Simulation summary

Calculations on charge-compensated La/Ce co-doped polar orthorhombic HfO2 (Pca2_1) with La on 12.5% and Ce on 6.25% of cation sites and vacancies on 3.12% of O sites (stress-free, Hf26La4Ce2O62 SQS supercell, one configuration) with HSE06 hybrid DFT (remark: not checked against measurements; the polar phase is strongly distorted) yield a mean optical permittivity of 4.43.
With rev-vdW-DF2, we obtain for the surface step CH2C(O)O* + O* → CHC(O)O* + OH* on the (111) face of iridium (remark: not checked against measurements) a reaction energy (each species adsorbed separately) of 0.39 eV.